SrPd₃Se₄ (Pm3̄n) by r2SCAN => modulus of rigidity (G) 28.1 GPa, Young modulus 75.9 GPa, Poisson's coefficient ν 0.35, density ρ 6.79 g/cm^3, bulk modulus of elasticity 83.8 GPa, A^U 0.01
Na₆BaO₄ (P4₂/nmc) by HSE06 => calculated min. direct gap 3.19 eV, calculated fundamental gap including spin–orbit effects 3.05 eV
CaGeBi (Cmcm) by r2SCAN+rVV10 => mean Bader effective charge QB of Ca 1.38 e, mean Bader effective charge QB of Ge -0.98 e, mean Bader effective charge QB of Bi -0.40 e
Li₂MnGe₃O₈ (R3̄m) by r2SCAN+U => m*_DOS (electrons) 0.40 m_0, effective DOS Nc (T = 300 K) 6.4e+18 cm^-3, energy difference from the first conduction band to the next with the same spin 1.17 eV, effective mass (holes) 25 m_0, density of states effective mass of holes 23 m_0, effective DOS Nv (T = 300 K) 2.7e+21 cm^-3
La₂YRh₄Ge₃ (P4̄m2) by r2SCAN => average Bader volume of La 21.5 Å³, average Bader volume of Y 14.9 Å³, average Bader volume of Rh 21.3 Å³, average Bader volume of Ge 18.3 Å³
GeOF2 (P21) by r2SCAN+rVV10 => K0 17 GPa
Dy2Cu2In (P4/mbm) by r2SCAN => bare intraband plasma frequency ħω_p 3.92 eV, minimum Drude plasma frequency over polarization directions 3.27 eV, lowest plasmon energy 13.41 eV, plasmonic FOM (−Re ε/Im ε) at 633 nm 0.13, αs (opaque sample) 41 %, light transmittance τv of a 10 nm layer 34 %
NaAg₂SnCl₈ (P2/m) by r2SCAN+rVV10 => m*h,b 3.6 m_0
Fr2LiCeCl6 (Fm-3m) by r2SCAN+U => dNN(Li–Cl) 2.62 Å, dNN(Ce–Cl) 2.76 Å, dNN(Fr–Cl) 3.80 Å
YTaFe₂ (P4/mmm) by r2SCAN => reflectivity (450 nm) 51 %, reflectivity (550 nm) 47 %, reflectivity (633 nm) 50 %, reflectivity (650 nm) 51 %
Rb₂CaEuSb₂ (P4̄m2) by r2SCAN+U => mean local plus induced spin moment per Eu atom 6.97 μB
Ac₂Sc₂Ge₂C (I4/mmm) by HSE06 => calculated E_gap 0.00 eV